formula & system & theory & remark & energy relative to the polar phase [meV per 10-atom cell] \\
\hline
a CuInP2S6-type monolayer of CuAlP2Se6 & in a form that is antipolar, with alternate rows of cells reversed, on the polar form's lattice & PBEsol & not checked against measurements & -78.5 \\